DFT results

| Compound | Space group | Theory | RPA formation energy per H atom [eV] |
|---|---|---|---|
| tetragonal ZrTi$_{2}$H$_{4}$ | I4$_{1}$/a | derived from the RPA on formation and cohesion (on r2SCAN's orbitals) | -0.727 |